At the r²SCAN level, Cu substituting for Al at the Σ3 (112)[1-10] symmetric tilt grain boundary in L12 Al3Sc (solute concentration per unit boundary area: 1.22 nm⁻²) (remark: the solute's site lies off the boundary plane) shows a minimum Cu-Al distance of 2.56 Å, a minimum Cu-Sc distance of 2.79 Å, a net Bader charge of the Cu solute atom of -1.19 e and an expansion normal to the boundary relative to the clean boundary of -0.06 Å.
At the r²SCAN level, Cu occupying Al sites at a symmetric tilt boundary in CsCl-type NiAl (Σ = 5, boundary plane (310), tilt axis [001]) (solute concentration per unit boundary area: 1.29 nm⁻²) shows a minimum Cu-Al distance of 2.39 Å, a minimum Cu-Ni distance of 2.46 Å and an expansion normal to the boundary relative to the clean boundary of -0.03 Å.